DFT results

* B6 Sr1 (Pm-3m, No. 221), neutral strontium vacancy (V_Sr), 56-atom cell: r²SCAN average outward movement of the atoms coordinating the defect site -0.012 Å, maximum host-atom displacement Δr_max 0.013 Å
* LiTi3Se6 (P-3m1), neutral Se vacancy (site 1 of 3), 30-atom cell: PBE+D3(BJ) average outward movement of the atoms coordinating the defect site 0.285 Å, maximum host-atom displacement Δr_max 0.305 Å
* Bi1 In5 (R-3m, No. 166), neutral indium vacancy (V_In) (10-fold site), 24-atom cell: PBE average outward movement of the atoms coordinating the defect site -0.045 Å, maximum host-atom displacement Δr_max 0.211 Å
* Hf2Zr2CN3 (R-3m), neutral N vacancy (next to 6 Zr), 32-atom cell: r²SCAN average outward movement of the atoms coordinating the defect site 0.051 Å, maximum host-atom displacement Δr_max 0.052 Å